1. LiHTe (Pmc21), (110) surface, 11.2 Å film: DFT-PBEsol ionization potential 4.97 eV
2. Al₃As₂Sb(1 0 0) (Pmn2₁), film 12.4 angstroms in thickness: DFT-r2SCAN ionization potential 5.43 eV
3. Cu2CrS4 (I-42m), sheet, 3 layers: DFT-HSE06 ionization potential 5.99 eV
4. B₃N₂P(1 0 0) (I4̄m2), film 6.9 angstroms in thickness: HISS ionization potential 5.40 eV
5. SrS₃, (100) surface slab, ~13 Å thick, outermost S replaced by O: DFT-HSE06 (remark: doubtful: the cells may differ in a second way, such as a distortion that only some of them made, so their differences needn't come from the stated change) ionization potential 5.29 eV
6. RbCu2I3 (Pnma), (001) surface, 16.6 Å film: DFT-r2SCAN ionization potential 5.33 eV
7. RbMoTeO₆(112̄0) (P312), film 10.7 angstroms in thickness: DFT-HSE06 ionization potential 8.18 eV
8. H₂HgNCl (Pmma), two-dimensional (2D) nanosheet, 2 ML: sX-LDA ionization potential 8.59 eV